Simulation summary

| compound | space group | case | theory | remark | result |
|---|---|---|---|---|---|
| GdLaO3 | P3m1 | - | MACE-MPA-0 (machine-learned potential) | - | lowest zone-centre optic mode frequency (negative when imaginary) 90.14 cm^-1 |
| tetragonal Ti2ZrPb3O9 | P4mm | - | GGA-PBE | - | lattice constant a 3.916 Å; density 7.299 g/cc; average distance from each atom to its closest neighbor 2.034 Å |
| monoclinic ordered Ge0.75Si0.25 | C2/m | -2% equibiaxial strain in (001) | GFN1-xTB (tight binding) | - | mean atomic volume 23.1 A^3/atom |
| Ti3CN2 | P-3m1 | - | DFT-LDA | doubtful: it includes the strain energy of another functional's geometry | enthalpy of formation -1.82 eV per atom |